Computed values

| Crystal | Space group | Case | Functional | Remark | Highest Γ-point phonon frequency [1/cm] |
|---|---|---|---|---|---|
| BaPdSn2 | R-3m, #166 | - | r2SCAN | without LO-TO splitting | 155 |
| Ca6AgAuAl4 | I4/mmm, #139 | - | PBEsol | without LO-TO splitting | 239 |
| Mg2Rh3In | Cmmm | -0.75% uniaxial strain along [100] | r2SCAN | without LO-TO splitting | 308 |
| CoSn2 | I4/mcm, #140 | uniaxial [100] strain of +1.2% | PBEsol | without LO-TO splitting | 229 |
| CaZnSbH | R-3m | - | PBEsol | without LO-TO splitting | 1307 |
| PbSnSSe | R3m | - | PBEsol | without LO-TO splitting | 185 |
| InGa5P5Sb | P3m1, #156 | - | r2SCAN | without LO-TO splitting | 378 |
| Mo3In | Pm-3n | - | HSE06 | without LO-TO splitting | 247 |